Computed values

compound & case & theory & remark & 300 K lattice thermal conductivity k$_{⊥c}$ [W/(m·K)] & lattice thermal conductivity along the c axis at 300 K [W/(m·K)] \\
\hline
4H-silicon carbide & molybdenum interstitial ($\mathrm{Mo_{i}}$), 4H polytype, neutral charge state, defect concentration 1 × 10²⁰ cm⁻³ & PBEsol (partly with r2SCAN force constants) + T-matrix and Boltzmann transport & the same calculation in r2SCAN missed its lab check; from a small supercell, whose images affect the defect strongly; the force constants are rough & 145 & 134 \\